Calculated properties

1. OH-terminated α-cristobalite SiO₂(101) (4.9 single silanols/nm²), etch step (*O)2(*S)SiF + H(g) → (*O)(*S)SiF• + *OH (H• breaking the Si-O back bond, from the O side; S in place of one of the site's O neighbours), 1.63 nm² cell: RPBE//r2SCAN+rVV10 (remark: not checked against measurements) reactant adsorption energy before reaction (negative means binding) 0.08 eV, reaction energy referenced to the separated reactants 0.83 eV, ΔE_rxn (separated reactants → product, most favourable site found) 0.44 eV
2. clean Si₀.₅Ge₀.₅(001) surface with (2×1) periodicity, reaction PH3(g) → PH2* + H* (dissociative adsorption) at the two atoms of one dimer (bare Si and bare Si), 2.46 nm² cell: RPBE//r2SCAN+rVV10 (remark: not checked against measurements; one random arrangement of the alloy) reactant adsorption energy (negative if bound) -0.74 eV, energy of reaction, from isolated reactants to product -1.66 eV
3. amorphous InGaZnO₄ with no terminating surface groups, reaction AlCl3 → AlCl2* + Cl* (dissociative adsorption), 1.16 nm² cell: r2SCAN+rVV10 (remark: not checked against measurements; one patch of a glass that a learned potential made) E_ads before reaction (negative = bound) -3.94 eV, reaction energy ΔEr with respect to the isolated reactants -4.17 eV
4. AlN(0001), with three F for every four top Al atoms, etch step *AlF + HF(g) → *AlF-F + H (on 1 N) (HF splitting its H-F bond), at a site with one N that starts bonded to Al at 1.91, Al at 1.91, Al at 1.91 and Al at 1.91 Å, 1.00 nm² cell: r2SCAN+rVV10 (remark: not checked against measurements; the polar slab has an unscreened field) E_ads of the reactant (negative if bound) -1.56 eV, ΔE_rxn from isolated reactants to product -1.14 eV
5. NH₂/NH-terminated β-Si₃N₄(0001) (6.0 NH₂ nm⁻², 6.0 NH nm⁻²), reaction Hf-N-H* + SiH2I2 → Hf-N-SiH2I* + HI (next cycle's ligand exchange; following N-H* + HfCl4 → N-HfCl3* + HCl and then N-HfCl3* + NH3 → N-HfCl2(NH2)* + HCl and then N-HfCl2(NH2)* + NH3 → N-HfCl(NH2)2* + HCl and then N-HfCl(NH2)2* + NH3 → N-Hf(NH2)3* + HCl; the grafted Hf is bonded to one N and two NH2 of the surface), 1.50 nm² cell: ωB97M-V//r2SCAN+rVV10 (remark: not checked against measurements) reactant adsorption energy (negative if bound) -2.01 eV, reaction energy ΔE, separated reactants → separated products -0.50 eV, E_rxn with the gaseous product still adsorbed, relative to the separated reactants -2.45 eV, desorption energy of the volatile product 1.95 eV
6. otherwise H-passivated 4H-SiC(000-1) surface with bilayer-high steps, reaction H(g) + Cl* → HCl(g) (abstraction by a radical) at a surface Si atom at a step's edge, a neighbouring Si bears H, 2.62 nm² cell: r2SCAN+rVV10 (remark: not checked against measurements) reactant adsorption energy (negative if bound) -0.10 eV, reaction energy ΔE, separated reactants → separated products 0.24 eV, E_rxn with the gaseous product still adsorbed, relative to the separated reactants 0.08 eV, desorption energy of the volatile product 0.16 eV
7. amorphous HfO₂ at zero adsorbate coverage, etch step *HfF3 + HF(g) → *HfF3-F + H (on 1 O) (HF splitting its H-F bond; once the site has reacted with 3 HF), 1.19 nm² cell: rev-vdW-DF2//r2SCAN+rVV10 (remark: not checked against measurements; one patch of a glass that a learned potential made) reactant adsorption energy before reaction (negative means binding) -1.05 eV
8. hydrogen-terminated Si(111) surface, reaction GaCl3(g) + H* → GaCl2* + HCl(g) (exchange with a surface group; the two bonds swap partners) at a surface Si atom, 1.15 nm² cell: RPBE//r2SCAN+rVV10 (remark: not checked against measurements) reactant adsorption energy (negative if bound) 0.11 eV, reaction energy ΔE, separated reactants → separated products 0.49 eV, E_rxn with the gaseous product still adsorbed, relative to the separated reactants 0.64 eV, desorption energy of the volatile product -0.15 eV
9. clean Ru(0001), reaction RuCp2 → C10H9Ru* + H* (dissociative adsorption), 1.01 nm² cell: r2SCAN+rVV10 (remark: not checked against measurements) reactant adsorption energy (negative if bound) -1.31 eV, energy of reaction, from isolated reactants to product -1.98 eV
10. clean (0001) surface of the α polymorph of Al₂O₃, reaction Hf(NEtMe)4 → Hf(NEtMe)3* + NEtMe* (dissociative adsorption), 1.37 nm² cell: HSE06-D3(BJ)//r2SCAN+rVV10 (remark: not checked against measurements) reactant adsorption energy (negative if bound) -6.63 eV, energy of reaction, from isolated reactants to product -6.09 eV, reaction energy ΔE, separated reactants → product, at the most favorable site found -6.70 eV
11. hydroxylated monoclinic ZrO2(-111), with 4.5 bridging OH per nm², reaction O-H* + SiMe3(NMe2) → O-SiMe3* + HNMe2 (first ligand exchange), 1.33 nm² cell: rev-vdW-DF2//r2SCAN+rVV10 (remark: not checked against measurements) reactant adsorption energy (negative if bound) -0.78 eV, reaction energy ΔE, separated reactants → separated products -0.88 eV, E_rxn with the gaseous product still adsorbed, relative to the separated reactants -1.27 eV, desorption energy of the volatile product 0.39 eV
12. Ge(110) with a single hydrogen atom chemisorbed on each first-layer germanium atom, etch step (*Ge)(*GeH)2GeH + H2O(g) → (*GeH)2GeH(OH) + *GeH (H2O breaking the Ge-Ge back bond), 1.36 nm² cell: RPBE//r2SCAN+rVV10 (remark: not checked against measurements) E_ads of the reactant (negative if bound) 0.04 eV, ΔE_rxn from isolated reactants to product 0.82 eV